DFT results

| Formula | Symmetry | Case | Method | Result | experiment |
|---|---|---|---|---|---|
| BaV2WO6 | P-62m, #189 | - | r²SCAN | mass density 6.52 g cm⁻³; cohesive energy (E_coh) 6.28 eV atom⁻¹ | - |
| BeAlO2(OH) | R3m, #160 | - | r²SCAN+rVV10 | mass density 3.20 g cm⁻³; E_compound − E_competing phases 27 meV/atom; cohesive energy (E_coh) 5.77 eV atom⁻¹ | - |
| K2ZnZrSe3S | Pm, #6 | - | r²SCAN+rVV10 | mass density 4.13 g cm⁻³; E_compound − E_competing phases 22 meV/atom; cohesive energy (E_coh) 4.00 eV atom⁻¹ | - |
| Ti2Sb3S4 | P-1, #2 | - | r²SCAN+D4 | mass density 4.51 g cm⁻³; E_compound − E_competing phases 21 meV/atom; electronic DOS g(EF) 0.26 per eV per atom | - |
| Zr11C8 | C2/m, #12 | - | r²SCAN | mass density 5.87 g cm⁻³; E_compound − E_competing phases 120 meV/atom; cohesive energy (E_coh) 7.30 eV atom⁻¹; electronic DOS g(EF) 0.23 per eV per atom | - |
| Ta4Co2N | Fd-3m, #227 | - | r²SCAN | mass density 14.75 g cm⁻³; E_compound − E_competing phases -33 meV/atom; cohesive energy (E_coh) 7.18 eV atom⁻¹; electronic DOS g(EF) 0.49 per eV per atom | - |
| Bi2In3O8 | C2/m | - | r²SCAN | mass density 7.81 g cm⁻³; E_compound − E_competing phases 101 meV/atom; cohesive energy (E_coh) 4.13 eV atom⁻¹; electronic DOS g(EF) 0.33 per eV per atom | - |
| LiMg3AlTe5 | C222, #21 | - | r²SCAN | mass density 3.83 g cm⁻³; E_compound − E_competing phases 8 meV/atom; cohesive energy (E_coh) 3.14 eV atom⁻¹ | - |
| Hf10Ta2Be4HgSi8Te4 | C2/m, #12 | - | r²SCAN | mass density 9.08 g cm⁻³; E_compound − E_competing phases 52 meV/atom; cohesive energy (E_coh) 5.61 eV atom⁻¹; electronic DOS g(EF) 0.26 per eV per atom | - |
| wurtzite AgBr | P63mc | - | r²SCAN+rVV10 | mass density 5.24 g cm⁻³; E_compound − E_competing phases 73 meV/atom; cohesive energy (E_coh) 2.67 eV atom⁻¹ | AgBr (Fm-3m): density = 6.47 g/cm³ (single crystal, 293 K), cohesive energy = 119 kcal/mol (six-coordinate structure) |
| Ni4BiSb3 | P-6m2 | - | r²SCAN | mass density 9.51 g cm⁻³; E_compound − E_competing phases 14 meV/atom; cohesive energy (E_coh) 3.74 eV atom⁻¹; electronic DOS g(EF) 0.48 per eV per atom | - |
| pyrochlore Pr2Hf2O7 | - | - | r²SCAN | mass density 8.11 g cm⁻³; E_compound − E_competing phases -69 meV/atom | - |
| tungsten silicide (WSi2) | Cccm, #66 | - | r²SCAN | mass density 9.93 g cm⁻³; cohesive energy (E_coh) 6.04 eV atom⁻¹; electronic DOS g(EF) 0.032 per eV per atom | WSi2 (tetragonal, I4/mmm): density = 9.87 g/cm³ (theoretical density) |
| Dy3Co11B4 | P6/mmm | - | r²SCAN | mass density 9.28 g cm⁻³; E_compound − E_competing phases 36 meV/atom; electronic DOS g(EF) 0.64 per eV per atom | - |
| Ta2Mo11As4 | C2/m, #12 | - | r²SCAN | mass density 10.14 g cm⁻³; E_compound − E_competing phases 117 meV/atom; cohesive energy (E_coh) 5.36 eV atom⁻¹; electronic DOS g(EF) 0.54 per eV per atom | - |
| W3MoC4 | P-6m2, #187 | - | r²SCAN | mass density 13.88 g cm⁻³; E_compound − E_competing phases 1 meV/atom; cohesive energy (E_coh) 7.67 eV atom⁻¹; electronic DOS g(EF) 0.16 per eV per atom | - |
| Cs2Li2Ni3Mn2O6(AsO4)2 | P-1, #2 | - | r²SCAN+U+rVV10 | mass density 4.73 g cm⁻³ | - |
| Li3Zn4NbSe4S4 | P-4, #81 | - | r²SCAN | mass density 3.87 g cm⁻³; E_compound − E_competing phases 90 meV/atom; cohesive energy (E_coh) 3.45 eV atom⁻¹ | - |
| thallium tetrachlorozincate (Tl2ZnCl4) | Pnma, #62 | - | r²SCAN+rVV10 | mass density 5.23 g cm⁻³; E_compound − E_competing phases 2 meV/atom; cohesive energy (E_coh) 2.99 eV atom⁻¹ | - |
| MgTiN2 | I41/amd, #141 | - | vdW-DF-cx | mass density 4.31 g cm⁻³; E_compound − E_competing phases 40 meV/atom; electronic DOS g(EF) 0.02 per eV per atom | - |
| RbAsSeS5 | Pmn21, #31 | without spin polarization | r²SCAN+rVV10 | mass density 2.93 g cm⁻³; cohesive energy (E_coh) 3.09 eV atom⁻¹ | - |
| LuRu2P2 | I4/mmm, #139 | - | r²SCAN | mass density 9.64 g cm⁻³; E_compound − E_competing phases -11 meV/atom; cohesive energy (E_coh) 5.82 eV atom⁻¹; electronic DOS g(EF) 0.35 per eV per atom | - |
| SrPtO3 | Pnma, #62 | - | r²SCAN+rVV10 | mass density 8.85 g cm⁻³; E_compound − E_competing phases 60 meV/atom; cohesive energy (E_coh) 5.01 eV atom⁻¹ | - |
| MgGaAlO4 | Imma | - | r²SCAN | mass density 4.43 g cm⁻³; E_compound − E_competing phases 35 meV/atom; cohesive energy (E_coh) 5.58 eV atom⁻¹ | - |